Calculated properties

formula; symmetry; system; theory; remark; result
alpha-Al2O3; R-3c; Te on O's site, charge 0, atom: O with 4 Al at 1.74 to 2.07 Å, 3.9 Å from the defect; DFT-r2SCAN; -; "ground-state Bader charge of O -1.68 e; Δq_Bader(O) relative to the pristine bulk -0.01 e"
wurtzite zinc oxide; -; As-on-Zn substitution, charge +2, spin 1/2, about C3v symmetry, nucleus: Zn with 4 O at 1.96 to 2.03 Å, 5.13 Å from the atom with the most spin; DD-PBE0 on HSE06 geometries; this charge is never the stable one; "CQ(⁶⁷Zn) 10.5 MHz; site spin magnetisation (Voronoi-cell integration) 0.002 electrons"
amorphous Ga-Zn oxide (Ga:Zn = 2:1); -; "O atom (neighbours Ga at 1.85 Å (which has 3 O), Ga at 1.97 Å (5 O), Zn at 2.06 Å (4 O), Ga at 2.17 Å (5 O); 3.34 Å from the defect) at an O vacancy (charge +1; the missing O was bonded to 2 Ga and 2 Zn; nearest metals Ga at 1.8 Å, Zn at 2.1 Å, Ga at 2.4 Å, Zn at 2.5 Å and Ga at 3.4 Å)"; HSE06 on r2SCAN geometries; "not checked against measurements; a learned potential made the glass; this form is never the stable one in HSE06"; "¹⁷O a_iso -49.2 MHz; principal ¹⁷O HFCC (smallest in magnitude) -38.7 MHz; ¹⁷O hyperfine coupling Ayy (intermediate-magnitude principal value) -39.3 MHz; principal value of A(¹⁷O) with the largest magnitude -69.5 MHz"
gas-phase reaction CH3C(NH)NH2 → NH2CNH + CH3; -; -; a collision-limit estimate on CCSD(T)//PBE0-D3(BJ) with Lindemann falloff; not checked against measurements; log k upper limit (base 10, k in s⁻¹) at 300 °C and 100 Pa N2 -15.5